First-principles data

Calculations on FeCo$_{4}$Ni [P3m1] with AM05 (remark: doubtful: it includes the strain energy of another functional's geometry) yield a ΔH$_{f}$ of 0.0 eV/atom. With optB88-vdW, we obtain for Nb$_{4}$Rh$_{4}$Bi$_{3}$Sb [P$\bar{4}$3m] (remark: doubtful) a ΔH$_{f}$ of -0.1 eV/atom. With PBEsol, we obtain for chalcopyrite MgSiAs$_{2}$ a ΔH$_{f}$ of -0.3 eV/atom. With PBEsol, we obtain for sodalite-type Sr$_{4}$Al$_{6}$O$_{12}$Te a ΔH$_{f}$ of -3.0 eV/atom. With PBEsol, we obtain for ordered Cd$_{0.5}$Hg$_{0.5}$BeTe$_{2}$ [P3m1] a ΔH$_{f}$ of -0.2 eV/atom. Calculations on InGaBAlP$_{4}$ [Pm] with HSE06 yield a ΔH$_{f}$ of -0.3 eV/atom. Calculations on ordered Hg$_{0.25}$Zn$_{0.75}$Se$_{0.25}$S$_{0.75}$ [Pmm2] with PBEsol yield a ΔH$_{f}$ of -0.6 eV/atom. With PBEsol, we obtain for HgGa$_{4}$P$_{4}$Te [R3m] a ΔH$_{f}$ of -0.3 eV/atom. Calculations on LiMnSb [P4/nmm] with MACE-MPA-0 (machine-learned potential) (remark: not the ground state) yield a ΔH$_{f}$ of -0.1 eV/atom. With PBEsol, we obtain for BaCuSn$_{2}$Ge [I4mm] a ΔH$_{f}$ of -0.4 eV/atom. With HSE06, we obtain for CuNiP [F-43m] (remark: doubtful: it includes the strain energy of another functional's geometry) a ΔH$_{f}$ of -0.2 eV/atom. Calculations on Li2Pd3Zn [P4/mmm] with MACE-MPA-0 (machine-learned potential) yield a ΔH$_{f}$ of -0.5 eV/atom. With PET-OMAD-S (machine-learned potential), we obtain for Ti$_{3}$Nb$_{3}$Si$_{4}$ [Amm2] a ΔH$_{f}$ of -0.8 eV/atom. With rMS-RPBEl, we obtain for In$_{3}$AlN$_{3}$Sb [P3m1] a ΔH$_{f}$ of 0.2 eV/atom. Calculations on MnCo$_{4}$Tl$_{2}$In [Pmmm] with HSE06 (remark: doubtful: the cell isn't fully relaxed) yield a ΔH$_{f}$ of 0.1 eV/atom. Calculations on Ga2SeTeS [Cc] with BLYP (remark: doubtful: it includes the strain energy of another functional's geometry) yield a ΔH$_{f}$ of -0.5 eV/atom. Calculations on RuAu$_{3}$ [Pm$\bar{3}$m] with r2SCAN+rVV10 yield a ΔH$_{f}$ of 0.5 eV/atom. With r2SCAN+D3(BJ)-ATM, we obtain for MgZn$_{5}$GeO$_{8}$ [Immm] a ΔH$_{f}$ of -1.8 eV/atom. With PET-MAD-S 1.6 (machine-learned potential), we obtain for SrPt$_{3}$Sn$_{2}$ [P6/mmm] a ΔH$_{f}$ of -0.7 eV/atom. With WC, we obtain for ordered Na$_{0.5}$Rb$_{0.5}$O [Imm2] (remark: doubtful: it includes the strain energy of another functional's geometry) a ΔH$_{f}$ of -1.0 eV/atom. Calculations on Na$_{4}$H$_{4}$TeS$_{3}$ [Cm] with PBEsol yield a ΔH$_{f}$ of -0.5 eV/atom. Calculations on K$_{2}$MgCl$_{2}$I$_{2}$ [I4/mmm] with r2SCAN yield a ΔH$_{f}$ of -2.0 eV/atom. Calculations on SrCa3Rh [Pm-3m] with HSE06 (remark: doubtful: it includes the strain energy of another functional's geometry) yield a ΔH$_{f}$ of -0.2 eV/atom. With PBEsol, we obtain for LaInAl3 [I4mm] a ΔH$_{f}$ of -0.3 eV/atom.